Simulation summary

We ran DFT (r2SCAN) on U3BC3 [P4/mmm] and found that its volumetric mass density is 12.75 g/cm^3, its formation energy with respect to competing phases is 23 meV per atom, its cohesion energy is 6.84 eV atom⁻¹ and its Fermi-level density of states is 0.86 per eV per atom.
When Y3Rh [Pnma] is calculated with DFT-PBE, the volumetric mass density is 5.64 g/cm^3, the formation energy with respect to competing phases is -6 meV per atom, the cohesion energy is 5.08 eV atom⁻¹ and the Fermi-level density of states is 1.30 per eV per atom.